Simulation summary

W at the Σ11 (113)[1-10] symmetric tilt grain boundary in bcc Mo (substituting for Mo, 1.01 solute atoms per nm²) was studied in PBEsol + Landauer transport (remark: the same calculation in r2SCAN missed its lab check on pure metals' clean boundaries; the solute hardly binds there; the solute's site lies off the boundary plane; may not be converged), where its added area-specific resistance vs. the undoped boundary equals 0.006 fΩ m², its area-normalized resistance equals 0.823 fΩ m², its 1 − T̄ (T̄ = mean electron transmission probability) equals 50.9 % and its Landauer conductance per unit area equals 0.6185 ×10¹⁵ S/m².